Calculated properties

crystal & symmetry & method & ΔE$_f$ [eV per atom] \\
\hline
monoclinic TaPd$_8$Zn$_2$ & C2/m & DFT-r2SCAN & -0.4 \\
monoclinic Ge(NH$_2$)$_2$F$_2$ & C2/m & r2SCAN+rVV10 & -1.1 \\
tetragonal Cu$_2$HgMnS$_4$ & I$\bar{4}$2m & DFT-r2SCAN & -0.5 \\
orthorhombic Cs$_3$RhO$_3$ & Cmcm & r2SCAN+rVV10 & -1.3 \\
Zr6PtSi2 & P-62m & DFT-r2SCAN & -0.7 \\
orthorhombic Y$_2$Ag$_3$In & Fmmm & DFT-r2SCAN & -0.4 \\
tetragonal ordered Mg$_{0.8}$Zn$_{0.2}$Ga & P4/mmm & DFT-r2SCAN & -0.1 \\
rhombohedral MgZn$_6$Ga$_{12}$ & R$\bar{3}$ & DFT-r2SCAN & 0.1 \\
monoclinic SrCu$_2$ & C2/m & DFT-r2SCAN & 0.0 \\
monoclinic Ba$_2$Mg$_2$Ga & C2/c & DFT-r2SCAN & -0.2 \\
tetragonal Sc$_2$CuAl$_9$ & P4/mmm & DFT-r2SCAN & -0.3 \\
orthorhombic Ti$_6$NbBi & Amm2 & DFT-r2SCAN & -0.1 \\
rhombohedral AgIrTe$_2$ & R$\bar{3}$m & r2SCAN+rVV10 & -0.1 \\
CsPO2S & P21/c & DFT-r2SCAN & -1.9 \\
La3CuN & Pnma & DFT-r2SCAN & -0.7 \\
monoclinic CaMoB$_3$ & P2$_1$/m & DFT-r2SCAN & -0.4 \\